[WC] tetragonal MnNiSi4 [P4/mmm, No. 123] (remark: doubtful: it includes the strain energy of another functional's geometry): formation energy from the elements = -0.3 eV atom⁻¹